| Crystal | Symmetry | System | Functional | E_form [eV per atom] |
|---|---|---|---|---|
| orthorhombic Fe1 Ru1 V2 | Pmmm, no. 47 | 3 + 3 superlattice | PET-OMat-S (machine-learned potential) | -0.2 |